Relaxed structures from a DFT study of IrF4 adsorbed on Ir(100)

They can include metastable forms and reference structures, such as a clean host or a free molecule. Learned potentials proposed many of the starting structures, and made any amorphous part.

A slab (F4Ir81), relaxed in rev-vdW-DF2 with the first 48 atoms held:
85
Lattice="10.9144 0 0 0 10.9144 0 0 0 22.5" pbc="T T F"
Ir 0 0 6
Ir 2.729 0 6
Ir 5.457 0 6
Ir 8.186 0 6
Ir 0 2.729 6
Ir 2.729 2.729 6
Ir 5.457 2.729 6
Ir 8.186 2.729 6
Ir 0 5.457 6
Ir 2.729 5.457 6
Ir 5.457 5.457 6
Ir 8.186 5.457 6
Ir 0 8.186 6
Ir 2.729 8.186 6
Ir 5.457 8.186 6
Ir 8.186 8.186 6
Ir 1.364 1.364 7.929
Ir 4.093 1.364 7.929
Ir 6.822 1.364 7.929
Ir 9.55 1.364 7.929
Ir 1.364 4.093 7.929
Ir 4.093 4.093 7.929
Ir 6.822 4.093 7.929
Ir 9.55 4.093 7.929
Ir 1.364 6.822 7.929
Ir 4.093 6.822 7.929
Ir 6.822 6.822 7.929
Ir 9.55 6.822 7.929
Ir 1.364 9.55 7.929
Ir 4.093 9.55 7.929
Ir 6.822 9.55 7.929
Ir 9.55 9.55 7.929
Ir 0 0 9.859
Ir 2.729 0 9.859
Ir 5.457 0 9.859
Ir 8.186 0 9.859
Ir 0 2.729 9.859
Ir 2.729 2.729 9.859
Ir 5.457 2.729 9.859
Ir 8.186 2.729 9.859
Ir 0 5.457 9.859
Ir 2.729 5.457 9.859
Ir 5.457 5.457 9.859
Ir 8.186 5.457 9.859
Ir 0 8.186 9.859
Ir 2.729 8.186 9.859
Ir 5.457 8.186 9.859
Ir 8.186 8.186 9.859
Ir 1.374 1.355 11.826
Ir 4.084 1.373 11.822
Ir 6.83 1.373 11.822
Ir 9.54 1.355 11.826
Ir 1.363 4.094 11.805
Ir 4.102 4.083 11.826
Ir 6.812 4.083 11.826
Ir 9.551 4.094 11.805
Ir 1.363 6.82 11.805
Ir 4.102 6.831 11.826
Ir 6.812 6.831 11.826
Ir 9.551 6.82 11.805
Ir 4.084 9.541 11.822
Ir 6.83 9.541 11.822
Ir 1.374 9.559 11.826
Ir 9.54 9.559 11.826
Ir 0 0 13.646
Ir 5.457 0 13.551
Ir 0 2.736 13.634
Ir 2.703 2.755 13.636
Ir 8.212 2.755 13.636
Ir 0 5.457 13.635
Ir 2.721 5.457 13.634
Ir 5.457 5.457 13.646
Ir 8.193 5.457 13.634
Ir 0 8.179 13.634
Ir 2.703 8.16 13.636
Ir 8.212 8.16 13.636
Ir 2.684 0 13.708
Ir 8.231 0 13.708
Ir 5.457 2.773 13.708
Ir 5.457 8.141 13.708
F 3.451 0 15.861
Ir 5.458 0 15.908
F 7.464 0.001 15.86
F 5.457 2.007 15.86
F 5.458 8.908 15.861

A slab (F4Ir81), relaxed in rev-vdW-DF2 with the first 48 atoms held:
85
Lattice="10.9144 0 0 0 10.9144 0 0 0 22.5" pbc="T T F"
Ir 0 0 6
Ir 2.729 0 6
Ir 5.457 0 6
Ir 8.186 0 6
Ir 0 2.729 6
Ir 2.729 2.729 6
Ir 5.457 2.729 6
Ir 8.186 2.729 6
Ir 0 5.457 6
Ir 2.729 5.457 6
Ir 5.457 5.457 6
Ir 8.186 5.457 6
Ir 0 8.186 6
Ir 2.729 8.186 6
Ir 5.457 8.186 6
Ir 8.186 8.186 6
Ir 1.364 1.364 7.929
Ir 4.093 1.364 7.929
Ir 6.822 1.364 7.929
Ir 9.55 1.364 7.929
Ir 1.364 4.093 7.929
Ir 4.093 4.093 7.929
Ir 6.822 4.093 7.929
Ir 9.55 4.093 7.929
Ir 1.364 6.822 7.929
Ir 4.093 6.822 7.929
Ir 6.822 6.822 7.929
Ir 9.55 6.822 7.929
Ir 1.364 9.55 7.929
Ir 4.093 9.55 7.929
Ir 6.822 9.55 7.929
Ir 9.55 9.55 7.929
Ir 0 0 9.859
Ir 2.729 0 9.859
Ir 5.457 0 9.859
Ir 8.186 0 9.859
Ir 0 2.729 9.859
Ir 2.729 2.729 9.859
Ir 5.457 2.729 9.859
Ir 8.186 2.729 9.859
Ir 0 5.457 9.859
Ir 2.729 5.457 9.859
Ir 5.457 5.457 9.859
Ir 8.186 5.457 9.859
Ir 0 8.186 9.859
Ir 2.729 8.186 9.859
Ir 5.457 8.186 9.859
Ir 8.186 8.186 9.859
Ir 1.364 1.352 11.828
Ir 4.083 1.354 11.829
Ir 6.822 1.373 11.803
Ir 9.56 1.354 11.829
Ir 1.365 4.093 11.792
Ir 4.102 4.093 11.803
Ir 6.822 4.093 11.807
Ir 9.541 4.093 11.803
Ir 1.364 6.834 11.828
Ir 4.083 6.832 11.829
Ir 6.822 6.812 11.803
Ir 9.56 6.832 11.829
Ir 1.363 9.55 11.845
Ir 4.08 9.55 11.828
Ir 6.821 9.55 11.792
Ir 9.562 9.55 11.827
Ir 5.488 0.003 13.625
Ir 8.154 0.004 13.625
Ir 5.46 2.732 13.636
Ir 8.183 2.732 13.636
Ir 2.732 2.76 13.625
Ir 10.911 2.76 13.625
Ir 2.732 5.426 13.625
Ir 10.911 5.426 13.625
Ir 5.46 5.454 13.636
Ir 8.183 5.454 13.636
Ir 5.488 8.182 13.625
Ir 8.155 8.182 13.625
Ir 2.766 0.036 13.707
Ir 10.88 0.036 13.707
Ir 2.765 8.15 13.707
Ir 10.88 8.151 13.707
Ir 1.353 9.547 15.7
F 2.754 0.038 15.924
F 10.864 0.032 15.928
F 2.758 8.146 15.925
F 10.868 8.143 15.929
